Crystal & Symmetry & System & Theory & Remark & Result \\
\hline
HfZrO4 & Pc & vacancy of O next to a vacancy of O, on the O site with 2 Hf + 1 Zr neighbours at a mean 2.11 Å and the O site with 2 Hf + 2 Zr neighbours at a mean 2.19 Å, net spin 1 μB at charge -1 and 0 μB at charge -2, in a metastable form at charge -1 & r²SCAN & one charge is never the lowest (negative U); such barriers missed their lab check, and real ones can be far lower & classical capture barrier from the configuration-coordinate curves (electron capture at charge -1) 0.03 eV; Marcus capture barrier (electron capture at charge -1) 0.02 eV \\
gaseous SbCl2(OtBu) & - & name: (tert-butoxo)dichloroantimony & ωB97M-V without VV10//ωB97X-D3(BJ) & not checked against measurements & mean static electronic polarizability 18.0 Å³ \\
α-quartz GeO$_{2}$ & #152 & Ge-site Al adjacent to O-site N, charge +1, C1 symmetry, local vibrational mode: the 3rd highest of 5 found about its light atoms, in a phonon gap & r²SCAN & - & share of the mode's kinetic energy (on the defect's N) 0.25; share of the mode's kinetic energy (on an O 1.34 Å from the defect's N) 0.22; share of the mode's kinetic energy (on an Al 1.98 Å from the defect's N) 0.16; share of the mode's kinetic energy (on a Ge 1.93 Å from the defect's N) 0.07; share of the mode's kinetic energy (on a nearby O) 0.05; angle of the motion from the c axis (for the defect's N) 33 degrees \\
an extra He atom in amorphous Ti37Al27C36 & - & mean over cells & r2SCAN on a learned potential's geometries & a learned potential made the glass; too high, as those sites weren't relaxed in DFT & median energy of its other sites above the most stable 1.14 eV \\